Calculated properties

Compound & Symmetry & Functional & DD-r2SCANH minimum direct gap minus fundamental gap [eV] \\
\hline
MgSb$_{2}$O$_{6}$ & P4$_{2}$/mnm & DD-r2SCANH with spin-orbit coupling & 0.00 \\
calcium cadmium telluride Ca$_{3}$CdTe$_{4}$ & P-43m & DD-r2SCANH with spin-orbit coupling & 0.00 \\
vanadium oxide V$_{2}$O$_{5}$ & C2/m & DD-r2SCANH & 0.15 \\
half-Heusler ZrNiSn & - & DD-r2SCANH with spin-orbit coupling & 0.47 \\
CdGaAsS & Pmn21 & DD-r2SCANH with spin-orbit coupling & 0.00 \\
As$_{4}$O$_{5}$Cl$_{2}$ & P2$_{1}$/c & DD-r2SCANH with spin-orbit coupling & 0.00 \\
baddeleyite-type HfO$_{2}$ & - & DD-r2SCANH with spin-orbit coupling & 0.07 \\
GaS & R-3m & DD-r2SCANH with spin-orbit coupling & 0.19 \\
bismuth scandium oxide BiScO$_{3}$ & R3c & DD-r2SCANH with spin-orbit coupling & 0.07 \\
Zn4TeSe3 & R3m & DD-r2SCANH with spin-orbit coupling & 0.00 \\
Ag$_{2}$HgSiSe$_{2}$S$_{2}$ & C2 & DD-r2SCANH with spin-orbit coupling & 0.13 \\
In$_{2}$TeS$_{4}$ & I4/m & DD-r2SCANH with spin-orbit coupling & 0.23 \\